DFT results

We ran MGGAC on LiEuBi (P63/mmc) and found that its density of states within about 0.2 eV of the Fermi energy is 1.461 states/eV per atom, its spin polarization P close to the Fermi level is 99.91 % and its largest atomic spin magnetic moment is 6.614 μB.
When trigonal MoS6SnZr (P3m1) is calculated with hybrid DFT (HSE06), the density of states within about 0.2 eV of the Fermi energy is 0.116 states/eV per atom.
When hexagonal AgCu2InPd2 (P-6m2) (at 16 GPa) is calculated with WC, the density of states within about 0.2 eV of the Fermi energy is 0.347 states/eV per atom.
When PdInSn (P4mm) (at 4 GPa) is calculated with DFT (r2SCAN), the density of states within about 0.2 eV of the Fermi energy is 0.381 states/eV per atom.
We ran mBEEF on tetragonal Al2Cu2Rh (P4/m) (-1.5% biaxial strain in the (001) plane, other dimensions held) (remark: doubtful: it relaxed to a cell whose proportions differ from the given one's by over 8%) and found that its density of states within about 0.2 eV of the Fermi energy is 0.326 states/eV per atom, its strain energy per atom is 11.24 meV per atom and its mean in-plane stress (negative in compression) is -6.353 GPa.
When Ta2Nb3Hg (Cmmm) is calculated with OFR2, the density of states within about 0.2 eV of the Fermi energy is 0.958 states/eV per atom.
We ran hybrid DFT (HSE06) on hexagonal HfPdSb (P-62m) (+1% biaxial strain in the (0001) plane, other dimensions held) and found that its density of states within about 0.2 eV of the Fermi energy is 0.651 states/eV per atom.
When cubic CoNi3Se4 (P-43m) (-0.5% biaxial strain in the (110) plane) is calculated with mBEEF, the density of states within about 0.2 eV of the Fermi energy is 0.625 states/eV per atom, the spin polarization P close to the Fermi level is 44.70 % and the largest atomic spin magnetic moment is 1.488 μB.